Simulation summary

Ti4H9 in I4/mmm by r2SCAN → rigidity modulus 26 GPa, E 74 GPa
TiTaRu2 in Fm-3m by r2SCAN → rigidity modulus 92 GPa, E 245 GPa
Bi4O7 in P-1 by r²SCAN+rVV10 → rigidity modulus 43 GPa, E 111 GPa
tetragonal tungsten bronze Ba3Nb5O15 by r2SCAN → rigidity modulus 99 GPa, E 249 GPa
Ba2CaCu2HgO6 (Hg1212) by r2SCAN → rigidity modulus 34 GPa, E 90 GPa
1T-ZrS2 in P-3m1 by r2SCAN → rigidity modulus 20 GPa, E 47 GPa
ordered Hg0.4Cd0.4Zn0.2Se in C2 by r²SCAN+rVV10 → rigidity modulus 16 GPa, E 44 GPa
YHf2N3 in P-3m1 by r2SCAN → rigidity modulus 170 GPa, E 412 GPa
ordered AlAs0.75P0.25 in P-43m by r2SCAN → rigidity modulus 47 GPa, E 117 GPa
Ra4Nb4O11 in P4/mmm by r2SCAN → rigidity modulus 89 GPa, E 224 GPa
Y2AuS in Cmcm by PBEsol → rigidity modulus 38 GPa, E 99.9 GPa
2H-YCuO2 by r²SCAN+U+rVV10 → rigidity modulus 35 GPa, E 96 GPa
VNiAs in Pnma by r2SCAN → rigidity modulus 77 GPa, E 198 GPa
ordered InSb0.125P0.875 in F-43m by r²SCAN+rVV10 → rigidity modulus 32 GPa, E 82 GPa
Cu3SbTe4 in I-42m by r²SCAN+rVV10 → rigidity modulus 21 GPa, E 56 GPa
monoclinic BaBiO3 in C2/m by r2SCAN → rigidity modulus 46 GPa, E 123 GPa
Fe5Ir7 in Cmmm by r2SCAN → rigidity modulus 135 GPa, E 345 GPa
In2GeBi2 in P-1 by r²SCAN+rVV10 → rigidity modulus 15 GPa, E 39 GPa
MgO2 in Pa-3 by r2SCAN → rigidity modulus 94 GPa, E 230 GPa
ordered InAs0.25P0.75 in Amm2 by r²SCAN+rVV10 → rigidity modulus 32 GPa, E 84 GPa
Mg2ZnSe2S in Cmc21 by r2SCAN → rigidity modulus 21 GPa, E 57 GPa
Hf3TaGa2 in Fmm2 by r2SCAN → rigidity modulus 89 GPa, E 221 GPa
Mn2Pt5Ga in Cmmm by r2SCAN → rigidity modulus 80 GPa, E 212 GPa
zinc-blende BP in F-43m by r²SCAN+rVV10 → rigidity modulus 174 GPa, E 390 GPa [measured: shear modulus = 136 GPa, Young's modulus = 324 GPa]
Y2Co2SiC in Immm by r2SCAN → rigidity modulus 51 GPa, E 136 GPa
Ti3GeN2 in P63/mmc by r2SCAN → rigidity modulus 124.6 GPa, E 312 GPa
Hf3SnO8 in P2 by r2SCAN → rigidity modulus 82 GPa, E 216 GPa
Co3(C2O4)(SeO3)2 in C2/m by r²SCAN+U → rigidity modulus 29 GPa, E 76 GPa
Sc2Se2S in Fddd by r2SCAN → rigidity modulus 37 GPa, E 91 GPa
AcBi3S6 in P21/m by r²SCAN+rVV10 → rigidity modulus 21 GPa, E 54 GPa
La2Ge2Si in C2/m by r2SCAN → rigidity modulus 36 GPa, E 92 GPa
AuScS2 in R-3m by r2SCAN → rigidity modulus 19 GPa, E 51 GPa